TlNbO₃ in R3̄ was studied in DFT-PBEsol, where its formation energy from the elements equals -2.2 eV/atom.